{"formula": "iron(II,III) oxide", "sg": "#141", "case": "Mn at the Fe position (4-fold site), 1 in 12", "xc": "DFT-PBE", "remark": "not the ground state", "spin polarisation of the electronic states near the Fermi level [%]": -27.78, "maximum local spin moment [μB]": 3.821}